Computed values

Compound & Case & Functional & Remark & Bader effective charge of the Ti being attacked [e] & Bader charge q(O) of the leaving atom [e] & Bader charge of the bromine from the molecule [e] & Bader charge of the transferred hydrogen [e] \\
\hline
amorphous TiO2 & reaction Ti-O + HBr → Ti-Br + H-O of one molecule with one Ti-O bond, at one 1.92 Å bond picked for a low transition state, with the attacked Ti bonded to 5 O, and the leaving O to 3 Ti at angles of 101° and 131° to the bond, in the product & r2SCAN+rVV10 & a learned potential made the glass; other bonds change too; the molecule falls apart with no barrier; the attacked bond doesn't fully break & 2.24 & -1.32 & -0.59 & 0.62 \\